compound & space group & case & method & result \\
\hline
CaSiF6 & R-3 & - & r²SCAN & mean atomic volume 14 Å³/atom \\
MnRhIr & P4/mmm, No. 123 & - & r²SCAN & mean atomic volume 14 Å³/atom \\
LiCoFeF6 & P321, No. 150 & element: Co & r2SCAN+U+V (U and V by linear response) & largest atomic magnetic moment from r²SCAN+U+V 4.09 Bohr magnetons \\
B2 YIn & Pm-3m, No. 221 & (211) surface plane & r²SCAN & γ_surf 1.0 J/m2 \\
rhombohedral CrBr3 & - & element: Cr & PBEsol+U+V & mean Hubbard parameter U from linear-response calculations 5.87 eV; metal–ligand Hubbard ⟨V⟩ (LR) 0.28 eV; d character of the VBM (PBEsol+U+V) 2 % \\
Rb2ZrS3 & Cmcm, No. 63 & - & GGA-PBE & net magnetization 0.0 μ_B/atom \\
half-Heusler MgPtSb & F-43m & - & GGA-PBE & theoretical density 8.82 g/cm3; E_hull (compound itself excluded from the hull) -89 meV per atom; E_coh 3.94 eV atom⁻¹; electronic DOS g(E_F) 0.44 per eV per atom \\
GdCo3B & Pm-3m, No. 221 & - & r²SCAN & theoretical density 9.28 g/cm3; E_hull (compound itself excluded from the hull) 156 meV per atom; E_coh 5.00 eV atom⁻¹; electronic DOS g(E_F) 0.47 per eV per atom \\
Bi2AlCrO6 & Pc, No. 7 & double counting: following, kelvin: 600 & PBEsol+DMFT at 600 K, paramagnetic & maximum persistent local moment μ_loc (one Cartesian component, paramagnetic DMFT) 2.9 Bohr magnetons; largest DMFT instantaneous on-site magnetic moment (z component) 3.04 Bohr magnetons \\
PCl9 & C2, No. 5 & - & r2SCAN+D4 & mean atomic volume 31 Å³/atom \\
LiGaSi2O6 & Pma2, No. 28 & temperature: 1200 & PET-MAD corrected by r2SCAN, by classical dynamics at 300 K & linear thermal expansivity at 300 K by molecular dynamics using an interatomic potential corrected by density functional theory 5.1 ×10⁻⁶ K⁻¹ \\
Ba4SbI5 & Cmmm, No. 65 & - & r2SCAN+rVV10 & formation energy -1.9 eV atom⁻¹ \\